Simulation summary

We ran ωB97M-V//ωB97X-D3(BJ) on the gas-phase dissociative ionization e⁻ + TiCp(OH)3 → Ti(OH)3 + Cp⁺ + 2 e⁻ (remark: not checked against measurements) and found that its thermochemical threshold energy at 0 K is 11.10 eV.
We ran RPBE//rev-vdW-DF2 on the reaction Rh(Me-amd)(CO)2* + O* → Rh(CO)2* + CH3NC(CH3)(O)NCH3* on Rh(111) (Me-amd: N,N'-dimethylacetamidinate) (remark: only an estimate, as no saddle converged) and found that its activation barrier from the separately adsorbed reactants is 1.77 eV.
We ran HSE06 ΔSCF on r²SCAN+rVV10 geometries on an N atom (bonded to H, C and Si, and to Al of the surface; one of 2 alike) of intact adsorbed SiH2(NHtBu)2 on bare (0001) surface of α-Al2O3 (at a coverage of 0.73/nm²) (remark: its lab check passed, but had no case like this; partly dissociated, with a bond stretched by over 18%; a bond of the surface opens) and found that its core-level N 1s binding energy (from the vacuum level of the adsorbate-free surface, calibrated to one measured line) is 403.48 eV.
We ran HSE on H_Se defect in a free-standing 2H-WSe2 monolayer (remark: not checked against measurements) and found that its formation energy when neutral (from H2 gas and solid Se) is 2.64 eV.
We ran r²SCAN on the Sc adatom on Al-terminated L12 Al3Sc(110) (bulk-truncated surface, most stable termination) (remark: not checked against measurements; its lowest form is Sc on Al's site plus Al adatom; uses lower magnetic states in which it wasn't relaxed) and found that its Vineyard attempt frequency (along [001]) is 28 THz and its magnitude of the saddle's imaginary frequency (along [001]) is 2.8 THz.
When Pt in place of one Si atom 0.6 Å below the Co/Si-terminated CoSi(100) surface is calculated with BEEF-vdW on rescaled rev-vdW-DF2 geometries (remark: the same calculation in rev-vdW-DF2 missed its lab check on pure metals), the segregation energy (from the like site 4.4 Å deep, negative if this site is favored) is -0.74 eV.
We ran transition-state theory on ωB97M-V//r²SCAN+rVV10 on HfCl4 adsorbed on a full inhibitor layer of butyl(dimethylamino)dimethylsilane (bound by SiMe2(nBu)(NMe2) + H* → SiC6H15* + C2H7N; 2.1 per nm²) on amorphous SiO2 surface bearing 4.1 OH groups per nm² (cell footprint 1.45 nm²) (remark: not checked against measurements; one patch of a glass that a learned potential made; the slab has a lower form; with estimated vibrations) and found that its Arrhenius activation energy of molecular desorption (250 °C) is 0.96 eV, its log10 of the rate constant of molecular desorption in s⁻¹ (150 °C) is 5.9, its log10 of the rate constant of molecular desorption in s⁻¹ (250 °C) is 8.1 and its log10 of the rate constant of molecular desorption in s⁻¹ (350 °C) is 9.5.
When polar Pca2₁ Hf0.5Zr0.5O2 containing Y on 6.25% of cation sites together with compensating O-site vacancies on 1.56% of O sites ((001) film, -2% biaxial strain, one Hf15Zr15Y2O63 SQS) is calculated with r²SCAN+rVV10, the mean Bader charge of Y is 2.23 e, the mean Bader charge of Hf is 2.72 e, the mean Bader charge of Zr is 2.68 e and the mean Bader charge of O is -1.36 e.
We ran DFT-LDA on yttrium-doped wurtzite GaN (33.3% of cation sites) ((0001) film, -3% biaxial strain, Ga32Y16N48 SQS cell, homogeneous polarization switching via the h-BN-like structure) and found that its spontaneous polarization (half the charge switched along c) is 124.5 μC/cm².
We ran non-spin-polarized r²SCAN+rVV10//rev-vdW-DF2 in VASP on the reaction cyclo[C(CHCH2)CHCHCHCH]* + O* → cyclo[C(CHCH)CHCHCHCH]* + OH* on Ru(0001) (remark: the same calculation in rev-vdW-DF2 missed its lab check; these minima needn't be the lowest) and found that its forward barrier from the local minimum just before the transition state is 1.555 eV and its reverse barrier from the local minimum just after the transition state is 0.989 eV.
When interstitial F in amorphous InGaZnO4 (cooled at 3 K/ps) (at a site where it rests at charge -1 as a fluoride ion, with F bonded to Ga at 2.07 Å, In at 2.12 Å, Fermi level at the conduction band minimum, against ½F2) is calculated with HSE (remark: a learned potential made the glass; not checked against measurements; one site in one model), the formation energy (charge -1) is -3.08 eV.
We ran DD-RSH-CAM on Ba on Zn's site in wurtzite ZnO in P63mc (remark: this charge state isn't settled) and found that its distance from the Ba atom to its nearest neighbour, O (charge +2) is 2.37 Å, its displacement of the Ba atom from the lattice site (charge +2) is 0.82 Å, its distance from the Ba atom to its nearest neighbour, O (charge 0) is 2.37 Å and its displacement of the Ba atom from the lattice site (charge 0) is 0.12 Å.
We ran optB88-vdW//rev-vdW-DF2 on the reaction SiHF* → SiF* + H* on Si-terminated MnP-type RhSi(011) (axes b < a < c) (remark: not checked against measurements) and found that its reaction energy (each species adsorbed separately) is 0.08 eV.
We ran DD-RSH-CAM on substitutional Gd on the B site (GdB) in hexagonal boron nitride and found that its zero phonon line (electron capture at charge +1) is 5.39 eV, its relaxation energy (electron capture at charge +1) is 0.88 eV, its mean phonon energy (electron capture at charge +1) is 110 meV, its classical barrier to nonradiative capture (electron capture at charge +1) is 5.80 eV, its emission peak if radiative (electron capture at charge +1) is 4.51 eV and its emission width at 300 K (electron capture at charge +1) is 0.74 eV.
When the gas-phase reaction Hf(OtBu)4 → Hf(OH)(OtBu)3 + Me2C=CH2 is calculated with ωB97M(2)//PBE0-D3(BJ) (remark: not checked against measurements), the activation enthalpy at 298 K (one step) is 252.1 kJ/mol.
We ran r²SCAN on an H atom (neighbours Zn at 1.70 Å (which has 3 O), Ga at 1.82 Å (4 O), Zn at 2.09 Å (3 O); nearest O at 2.44 and 2.45 Å) at an O vacancy holding two H (charge 0; as two H on metals; the missing O was bonded to 2 Ga and 1 Zn; nearest metals Ga at 1.8 Å, Zn at 1.9 Å, Ga at 2.2 Å, Zn at 3.2 Å and Ga at 3.2 Å) in amorphous Ga-Zn oxide (Ga:Zn = 1:1) (remark: such values missed their lab check, which had only other elements; a learned potential made the glass) and found that its quadrupole coupling C_Q of ²H is -0.042 MHz and its field-gradient asymmetry η is 0.56.